DFT results

crystal & space group & theory & lowest optical phonon at the zone centre (negative if imaginary) [cm⁻¹] \\
\hline
triclinic BaB$_{2}$SiS$_{6}$ & P1 & hybrid DFT (HSE06) & 79.00 \\
rhombohedral GaScSeTe$_{2}$ & R$\bar{3}$m & rVV10 & -37.64 \\